When Sr3Al2P4 (space group C2/c) is calculated with HSE, the calculated bandgap is 2.0 eV.

We ran r²SCAN on YRhO3 (space group C2/c) and found that its electron effective mass along a direction 6° from [10−1] is 1.4 m_0, its conduction-band effective mass along b is 4.0 m_0 and its electron effective mass along a direction 9° from [101] is 5.0 m_0.

When orthorhombic barium silicide is calculated with r²SCAN, the E(VB) − E(VB−1) is 0.07 eV.

When Ag2PbF4 (space group I4_1/amd) is calculated with r²SCAN, the dNN(Ag–F) is 2.42 Å and the dNN(Pb–F) is 2.47 Å.